Simulation summary

r2SCAN meta-GGA predicts that Co₅V₄As₅ (I4̄) (remark: signs depend on the cell's orientation) has a piezoelectric polarisation per unit strain, e14 of 0.76 C m⁻², a piezoelectric polarisation per unit strain, e15 of -0.55 C m⁻², a piezoelectric polarisation per unit strain, e31 of -0.48 C m⁻² and a piezoelectric polarisation per unit strain, e36 of 0.71 C m⁻². r²SCAN+rVV10 and r²SCAN gives SnAu₂BaSeS₃ (P1) (remark: signs depend on the cell's orientation) a piezoelectric polarisation per unit strain, e21 of 0.06 C m⁻², a piezoelectric polarisation per unit strain, e22 of 0.04 C m⁻², a piezoelectric polarisation per unit strain, e23 of -0.13 C m⁻², a piezoelectric polarisation per unit strain, e24 of 0.06 C m⁻², a piezoelectric polarisation per unit strain, e25 of 0.05 C m⁻² and a piezoelectric polarisation per unit strain, e26 of 0.00 C m⁻². r²SCAN+rVV10 and r²SCAN predicts that PdP₂S₆ (C2) (remark: signs depend on the cell's orientation) has a piezoelectric polarisation per unit strain, e34 of -0.01 C m⁻² and a piezoelectric polarisation per unit strain, e36 of 0.01 C m⁻². r²SCAN+rVV10 and r²SCAN predicts that In₇Te₁₀ (R32) (remark: signs depend on the cell's orientation) has a piezoelectric polarisation per unit strain, e11 of 0.07 C m⁻² and a piezoelectric polarisation per unit strain, e14 of -0.04 C m⁻². r²SCAN+rVV10 and r²SCAN predicts that AgGa2AsSe2 (I-4m2) (remark: signs depend on the cell's orientation) has a piezoelectric polarisation per unit strain, e15 of 0.12 C m⁻² and a piezoelectric polarisation per unit strain, e31 of 0.03 C m⁻². r2SCAN meta-GGA gives ScLa₃O₆ (Cmc2₁) (remark: signs depend on the cell's orientation) a piezoelectric polarisation per unit strain, e15 of 0.28 C m⁻², a piezoelectric polarisation per unit strain, e24 of 0.29 C m⁻², a piezoelectric polarisation per unit strain, e31 of -0.14 C m⁻², a piezoelectric polarisation per unit strain, e32 of 0.04 C m⁻² and a piezoelectric polarisation per unit strain, e33 of 0.19 C m⁻². r2SCAN meta-GGA gives stannite GaZn₂CuS₄ (remark: signs depend on the cell's orientation) a piezoelectric polarisation per unit strain, e14 of -0.12 C m⁻² and a piezoelectric polarisation per unit strain, e36 of -0.11 C m⁻². r2SCAN meta-GGA predicts that InCo₂Nb₂Sb (I4̄2d) (remark: signs depend on the cell's orientation) has a piezoelectric polarisation per unit strain, e14 of 1.53 C m⁻² and a piezoelectric polarisation per unit strain, e36 of 1.52 C m⁻².